r2SCAN run on GaN in P6_3mc, no. 186, wurtzite phase, tensile loading in the [2-1-10] direction under 4 GPa constant confining pressure, remaining stresses relaxed, stress and strain measured from the hydrostatically compressed state finished: min. Ga-N distance at max. stress (neighbors defined at zero strain) = 1.93 Å, length of the longest original Ga–N bond at the stress maximum = 2.11 Å